Computed values

When nitrogen incorporated on the oxygen sublattice (NO) in monoclinic HfO2 (oxygen site having 3 hafnium neighbours, mean distance 2.08 Å, excess of spin-up over spin-down worth 0 μB at charge +1 and 1 μB at charge 0) is calculated with DD-r2SCAN (remark: one charge is never the lowest (negative U)), the trap level Et − Ev (0/+1) is 1.94 eV and the trap depth Ec − Et (0/+1) is 4.64 eV.
We ran HSE06 on zinc incorporated on the zirconium sublattice (ZnZr) in monoclinic ZrO2 (remark: the host's gap may be too narrow) and found that its trap level Et − Ev (-2/0) is 1.40 eV and its trap depth Ec − Et (-2/0) is 3.87 eV.